{"compound": "BaSr3Bi2O", "space_group": "Immm", "method": "r2SCAN", "heat of formation [eV per atom]": -1.65}
{"compound": "BaSr3Zn4O8", "space_group": "Pm", "method": "PBEsol", "heat of formation [eV per atom]": -2.14}
{"compound": "Ti4ZnSiC2", "space_group": "P-6m2", "method": "mBEEF", "remark": "doubtful: it includes the strain energy of another functional's geometry", "heat of formation [eV per atom]": -0.72}
{"compound": "NbW2TiC4", "space_group": "Cmm2", "method": "HSE06", "heat of formation [eV per atom]": -0.14}
{"compound": "ordered Sn0.5Ge0.25Si0.25", "space_group": "Cm", "method": "PBEsol", "heat of formation [eV per atom]": 0.15}
{"compound": "Ca2BiNbO6", "space_group": "C2/m", "method": "PBEsol", "heat of formation [eV per atom]": -2.57}
{"compound": "Zr2AlC", "space_group": "R3m", "method": "HSE06", "heat of formation [eV per atom]": -0.77}
{"compound": "SrCuGe3", "space_group": "I4mm", "method": "PBEsol", "heat of formation [eV per atom]": -0.39}